Calculated properties

Q: What does r²SCAN give for an In atom (bonded to 6 O; 3.32 Å from the defect) at an O vacancy holding one H (charge -1; as H on metal; the missing O was bonded to 3 In; nearest metals In at 1.7 Å, In at 1.9 Å, In at 2.2 Å, In at 3.3 Å and In at 3.7 Å) in a-In-Zn-O (cation ratio In:Zn = 2:1) (remark: not checked against measurements; a learned potential made the glass; it may ionize in a larger cell; metals trap two of the electrons, and in HSE06 such forms are almost never as stable as charge +1; without the cell's charged background, about 0.2 eV higher per unit of positive charge; with the core hole its sign may differ)?
A: The ΔE_B(In 1s, initial state) with respect to the pristine-film In average is 0.01 eV and the initial-state contribution to the In 1s binding energy shift, referenced to the same atom with no defect present is -0.10 eV.